SrPd2Bi2 [C2/m] | r2SCAN+rVV10 | unscreened free-carrier plasma energy ħω_p 4.43 eV | lowest bare plasma energy over all polarisations 4.26 eV | lowest-energy plasmon 11.72 eV | −Re(ε)/Im(ε) at a wavelength of 633 nm 0.03 | α_s (opaque sample) 48 % | daylight transmittance of a 10 nm film 33 %
Mn₃C (trimanganese carbide) [P6₃22] | r2SCAN | heat of formation -0.02 eV atom⁻¹; vs lab value: Mn3C (Pnma): formation enthalpy -15.048 kJ/mol (298 K)